Simulation summary

Crystal & Symmetry & System & Method & Remark & Minimum Xe ion energy to give the threshold recoil (for any lasting damage) [eV] & Minimum electron energy to give the threshold recoil (for any lasting damage) [keV] \\
\hline
Sb2Te3 & - & Sb primary knock-on atom (PKA), tetradymite-type host, struck atom bonded to 6 Te, 140-atom supercell, 0 K, lattice from r2SCAN+rVV10, kick about 3° from [000-1], 49° from a neighbour bond, straight-line path 2.3 Å from the Sb atom 4.0 Å ahead & r²SCAN molecular dynamics & not checked against measurements; from the kinematics of one head-on collision with a free atom & 5.52 & 246 \\
AlSb & F-43m & recoiling Sb atom, bonded to 4 Al, 144-atom cell at 0 K, kicked about 3° off [111], 68° from pointing at a bonded neighbour, on a line that passes 2.3 Å from the Al atom 4.6 Å ahead & r²SCAN molecular dynamics & not checked against measurements; from the kinematics of one head-on collision with a free atom & 12.5 & 474 \\
hexagonal GaN & P63mc & N primary knock-on atom (PKA), wurtzite-type, 192-atom supercell at 0 K, recoil atom 4-fold coordinated by Ga, launched along [-1 0.57 0.43 0.55], 33° from head-on with a bonding partner, Ga atom 1.6 Å along the launch line and 1.1 Å off it & r²SCAN molecular dynamics & not checked against measurements; from the kinematics of one head-on collision with a free atom & 47.1 & 95.7 \\
WSe2 & - & Se primary knock-on atom (PKA), 2H polytype, bonded to 3 W, 150-atom supercell at 0 K, r2SCAN+rVV10 lattice, recoil along [-0.11 -0.89 1 -0.55], 104° off a bond direction, passing 1.2 Å from the Se atom 4.9 Å ahead & r²SCAN molecular dynamics & not checked against measurements; may be off, as a trajectory didn't conserve energy well; from the kinematics of one head-on collision with a free atom & 12.2 & 314 \\